DFT results

- gas-phase ligand exchange Co(tmeda)Cl2 + SiH3N(CH3)2 → Co(N(CH3)2)(tmeda)Cl + SiH3Cl, tmeda: tetramethylethylenediamine: ωB97X-D3(BJ) newly formed Co–N bond distance in product 1 1.86 angstrom, Mayer's bond order for the new cobalt-nitrogen bond in the first-listed product 0.87, Hirshfeld charge q(Co) in the first product 0.25 e, Si–Cl internuclear separation for the new bond in the second-listed product 2.05 angstrom, Mayer bond order of the new Si-Cl bond in the second product 1.13, charge on the silicon centre in the second product by Hirshfeld partitioning 0.34 e